Q: What does r2SCAN-D4//ωB97X-D3(BJ) give for the ionizing electron–AsCl2(NiPr2) collision in the gas phase that yields the AsCl2 cation, a neutral NiPr2 fragment and 2 free electrons (remark: not checked against measurements)?
A: The thermochemical threshold Eth(0 K) is 10.95 eV.

Q: What does CCSD(T)//ωB97X-D3(BJ) give for the gas-phase ion-pair formation e⁻ + InPhCl2 → InPhCl⁺ + Cl⁻ + e⁻ (remark: not checked against measurements)?
A: The thermochemical threshold Eth(0 K) is 7.25 eV.

Task: estimate the CCSD(T)//ωB97X-D3(BJ) result for the gas-phase ion-pair formation e⁻ + ZnCpMe → ZnCp⁺ + CH3⁻ + e⁻ (remark: not checked against measurements).
Answer: thermochemical threshold Eth(0 K) 10.55 eV

Q: What does r2SCAN-D4//ωB97X-D3(BJ) give for the gas-phase ion-pair formation e⁻ + BH2(NMe2) → BH2⁻ + NMe2⁺ (rearranged) + e⁻ (remark: not checked against measurements; a ground state's spin is unsure)?
A: The thermochemical threshold Eth(0 K) is 10.83 eV.

Q: What does ωB97M-V//ωB97X-D3(BJ) give for the gas-phase dissociative electron attachment e⁻ + AsH(OiPr)2 → AsH(OiPr)⁻ + OiPr (remark: not checked against measurements)?
A: The thermochemical threshold Eth(0 K) is 2.10 eV.

Task: estimate the r2SCAN-D4//ωB97X-D3(BJ) result for the gas-phase dissociative electron attachment e⁻ + MnCp(CO)(PF3) → MnCp(PF3)⁻ + CO (remark: not checked against measurements; a ground state's spin is unsure).
Answer: thermochemical threshold Eth(0 K) 0.58 eV

Q: What does ωB97M-V//ωB97X-D3(BJ) give for the gas-phase dissociative ionization e⁻ + MnCp(CO)2(NCMe) → MnCp(CO)2⁺ + MeCN + 2 e⁻ (NCMe: acetonitrile) (remark: not checked against measurements; a ground state's spin is unsure)?
A: The thermochemical threshold Eth(0 K) is 7.59 eV.

Q: What does ωB97M-V//ωB97X-D3(BJ) give for the gas-phase dissociative ionization e⁻ + SiH(NMe2)2 → SiH(NMe2) + NMe2⁺ (rearranged) + 2 e⁻ (remark: not checked against measurements)?
A: The thermochemical threshold Eth(0 K) is 7.82 eV.